DFT results

Formula & Case & Method & Remark & Distance from La to N (the 3 nearest N) [Å] & Stretching force constant between La and N (the 3 nearest N) [eV/Å²] & Distance from La to N (the 4th nearest N) [Å] & Stretching force constant between La and N (the 4th nearest N) [eV/Å²] \\
\hline
w-AlN & La on the Al site (LaAl), charge state q = 0 & PBEsol & from a small supercell, whose images affect the defect strongly & 2.24 & 10.2 & 2.32 & 7.2 \\